{"compound": "RhIrNi2Al4", "space_group": "Pmm2", "method": "DFT-HSE06", "D(E) averaged from about 0.2 eV below to about 0.2 eV above EF [states/eV per atom]": 0.290}